Computed values

| formula | system | method | remark | result |
|---|---|---|---|---|
| short-circuited metal-ferroelectric-metal capacitor of P4mm BaTiO3(001) with RuO2-terminated SrRuO3(001) as the metal | 13 cation planes with BaO outermost, SrRuO3 (Pm-3m perovskite) strained to the film's in-plane cell, sharp-interface monodomain model | RPBE on r2SCAN+rVV10 geometries | the same calculation in r2SCAN+rVV10 missed its lab check; sensitive to spin; a band edge may be pinned at the Fermi level; includes any change in the interface's bonding | change in the electron barrier on polarization switching (pointing away from the electrode minus toward it) 0.52 eV |
| shorted MIM capacitor with a wurtzite Al0.67Sc0.33N(0001) dielectric and Al(111) electrodes | 8 cation planes thick, ordered alloy with zigzag chains of the rarer cation, fcc Al strained to fit the film, abrupt single-domain model, with 1/3 O added for each outermost cation at its top interface, at the top electrode | r2SCAN+rVV10 | this method missed its lab check; an electrode reconstructed; includes any change in the interface's bonding | change in the electron barrier on polarization switching (pointing away from the electrode minus toward it) 1.14 eV; change in the electron barrier on polarization switching (pointing away from the electrode minus toward it, scaled to a thick film) 1.19 eV; effective screening length 0.050 Å |
| a shorted capacitor of polar (Pca21) Hf0.5Zr0.5O2 (111) between Ru(0001) electrodes | 6 cation planes thick, ordered alloy, hcp Ru strained to fit the film, abrupt single-domain model, polarization counted from cubic fluorite, with 1 O removed for each outermost cation at its top interface, at the bottom electrode | RPBE on r2SCAN+rVV10 geometries | the same calculation in r2SCAN+rVV10 missed its lab check; includes any change in the interface's bonding | change in the electron barrier on polarization switching (pointing away from the electrode minus toward it) -0.23 eV |
| shorted parallel-plate capacitor made of (0001)-oriented WZ Al0.67Sc0.33N and (111)-oriented, titanium-terminated TiN electrodes | 8 cation planes thick, ordered alloy with zigzag chains of the rarer cation, rock-salt TiN strained to fit the film, abrupt single-domain model, with 1 N added for each outermost cation at its top interface, at the bottom electrode | RPBE on r2SCAN+rVV10 geometries | the same calculation in r2SCAN+rVV10 missed its lab check; the electrode is strained by up to 5.6%; an electrode reconstructed; includes any change in the interface's bonding | change in the electron barrier on polarization switching (pointing away from the electrode minus toward it) -0.89 eV |